Calculated properties

freestanding HfO2 membrane with (100) faces and 3 cation layers, derived from the tetragonal P42/nmc polymorph, indexed on a 3.6 × 3.6 × 5.2 Å cell, bare
functional: r2SCAN+rVV10
remark: not checked against measurements; the film left that phase as it relaxed, and what it became depends on the search
spacing between cation layers 1 and 2 (counted from the surface, mean of both faces): 1.645 Å